According to r²SCAN, TiSi in Cmmm (+3% biaxial strain in (100), no Poisson relaxation) has a density of states within about 0.2 eV of the Fermi level of 0.559 states/eV per atom, an energy relative to the unstrained cell of 21.69 meV/atom and a mean in-plane stress, positive in tension of 8.191 GPa.